Simulation summary

r2SCAN predicts that WRuSi (P31m) has a cell parameter a of 6.166 angstrom and a c-axis lattice parameter of 3.808 angstrom.

PBEsol predicts that the neutral Cu interstitial in InGaO3 (R-3) (relative to the pure elements, supercell of 40 atoms) has an E_form of 3.25 eV.

PBEsol gives double perovskite K2AgSbCl6 (remark: doubtful: it includes the strain energy of another functional's geometry) a formation energy per atom of -1.26 eV per atom.

PBE0@PBE gives α-GeTe (11-20) (10.4-Å-thick slab) an electron affinity (EA) of 3.85 eV. As measured, GeTe (R3m) has an electron affinity of 4.2 eV (2e+20 carriers per cm³, from Al-Al2O3-GeTe junction, tunnelling).

PBE gives ScAlO3 perovskite (001) (9.9-Å-thick slab) an ionization energy of 6.33 eV.

r2SCAN gives MgAl3Si8 (R-3m) a calculated electronic band gap of 0.00 eV.

r2SCAN+D3(BJ) gives an atomically thin sheet of As2Te3 (C2/m) (3-layer) a calculated minimum direct band gap of 0.624 eV. Measurements on bulk As2Te3 (monoclinic, C2/m) find a band gap of 1.0 eV (0 K).

PBE predicts that ordered In0.5Al0.5N (11-20) (R3m) (5.0-Å-thick slab) has a mean nearest-neighbor separation of 1.910 angstrom, a separation of the film's two opposite outermost atomic planes of 3.670 angstrom and a shortest interatomic distance of 1.821 angstrom.

SevenNet-0 (machine-learned potential) gives ScInN2 (Pmmn) a G_VRH of 80.40 GPa, a Young's modulus (Voigt–Reuss–Hill average) of 207.6 GPa, an isotropic Poisson ratio (VRH) of 0.291, a v_L (polycrystal) of 6.544 km s⁻¹, a transverse elastic wave velocity in the polycrystal of 3.554 km s⁻¹ and a Θ_D (elastic) of 512.2 K.

r2SCAN+D3(BJ)-ATM predicts that the neutral O vacancy (site 4 of 6) in La2LuScO6 (Pm) (relative to the pure elements, supercell of 30 atoms) has an E_form of 6.77 eV.

r2SCAN gives SnGe (F-43m) a cell parameter a of 6.129 angstrom, a density ρ of 5.520 g/cm3, a mean nearest-neighbor separation of 2.654 angstrom and an average distance between Sn and its 4 nearest neighbours of 2.654 angstrom.

WC predicts that the (110) surface of L10 AuCu (P4/mmm) (8.0 Å film) (remark: doubtful) has a DOS within ~0.2 eV of E_F of 0.221 states/eV per atom.

LDA gives an atomically thin sheet of BN (P-6m2) (3-layer) a cleavage energy of 0.16 J/m2.

MACE-MPA-0 (machine-learned potential) predicts that PtCu2 (010) (P2_1/m) (6.7-Å-thick slab) has an E_surf of 1.67 J/m2.

PBE gives Si substituting for N (site 1 of 6) in GaAlN2 (P3m1) (5.56% Si) (remark: doubtful) a net spin magnetisation per cell of 0.002 Bohr magnetons and a maximum spin magnetic moment on a single atom of 0.001 Bohr magnetons.

PET-OMat-S (machine-learned potential) gives Ca2InN (001) (Cmcm) (12.5-Å-thick slab) an E_surf of 0.53 J/m2.